DFT results

Within DFT-LDA, Re4CoNiSn6 (Immm, orthorhombic) (remark: doubtful: it includes the strain energy of another functional's geometry) is found to have a ΔE_mix vs. Cmmm Re2CoSn3 and Cmmm Re2NiSn3 of -5.886 meV per atom.